[r²SCAN] SrRuIr2Ga4 [R-3m]: volume-specific absorption cross-section σ_abs/V of a small sphere in H₂O (400–700 nm) = 16 μm²/μm³, volume-specific absorption cross-section σ_abs/V of a small sphere in H₂O (700–1350 nm) = 4.6 μm²/μm³
[r²SCAN] Pd₄CaSi₃ [P4/mmm]: volume-specific absorption cross-section σ_abs/V of a small sphere in H₂O (400–700 nm) = 28 μm²/μm³, volume-specific absorption cross-section σ_abs/V of a small sphere in H₂O (700–1350 nm) = 4.2 μm²/μm³
[r²SCAN] RhFeHf₂ [P4/mmm]: volume-specific absorption cross-section σ_abs/V of a small sphere in H₂O (400–700 nm) = 14 μm²/μm³, volume-specific absorption cross-section σ_abs/V of a small sphere in H₂O (700–1350 nm) = 5.8 μm²/μm³
[r²SCAN] WV₈Ta₃ [P3m1]: volume-specific absorption cross-section σ_abs/V of a small sphere in H₂O (400–700 nm) = 9.1 μm²/μm³, volume-specific absorption cross-section σ_abs/V of a small sphere in H₂O (700–1350 nm) = 2.9 μm²/μm³
[r²SCAN] Ni₁₃Nd₃B₂ [P6/mmm]: volume-specific absorption cross-section σ_abs/V of a small sphere in H₂O (400–700 nm) = 16 μm²/μm³, volume-specific absorption cross-section σ_abs/V of a small sphere in H₂O (700–1350 nm) = 4.0 μm²/μm³
[r²SCAN] SnP [I4mm]: volume-specific absorption cross-section σ_abs/V of a small sphere in H₂O (400–700 nm) = 7.6 μm²/μm³, volume-specific absorption cross-section σ_abs/V of a small sphere in H₂O (700–1350 nm) = 5.9 μm²/μm³
[r²SCAN] Sn₂Zn₃PtRh [P6₃/mmc]: volume-specific absorption cross-section σ_abs/V of a small sphere in H₂O (400–700 nm) = 18 μm²/μm³, volume-specific absorption cross-section σ_abs/V of a small sphere in H₂O (700–1350 nm) = 6.6 μm²/μm³
[r²SCAN] BaPdZn6 [P4/mmm]: volume-specific absorption cross-section σ_abs/V of a small sphere in H₂O (400–700 nm) = 18 μm²/μm³, volume-specific absorption cross-section σ_abs/V of a small sphere in H₂O (700–1350 nm) = 3.2 μm²/μm³
[r²SCAN+rVV10] Sn5Sb4Te [Immm]: volume-specific absorption cross-section σ_abs/V of a small sphere in H₂O (400–700 nm) = 6.9 μm²/μm³, volume-specific absorption cross-section σ_abs/V of a small sphere in H₂O (700–1350 nm) = 2.4 μm²/μm³
[r²SCAN] CuIrLaCa [Amm2]: volume-specific absorption cross-section σ_abs/V of a small sphere in H₂O (400–700 nm) = 15 μm²/μm³, volume-specific absorption cross-section σ_abs/V of a small sphere in H₂O (700–1350 nm) = 5.6 μm²/μm³
[r²SCAN] La2ScPd4Sb3 [P-4m2]: volume-specific absorption cross-section σ_abs/V of a small sphere in H₂O (400–700 nm) = 16 μm²/μm³, volume-specific absorption cross-section σ_abs/V of a small sphere in H₂O (700–1350 nm) = 5.9 μm²/μm³
[r²SCAN] Rh₅Mo₄V [Pmmm]: volume-specific absorption cross-section σ_abs/V of a small sphere in H₂O (400–700 nm) = 7.2 μm²/μm³, volume-specific absorption cross-section σ_abs/V of a small sphere in H₂O (700–1350 nm) = 2.9 μm²/μm³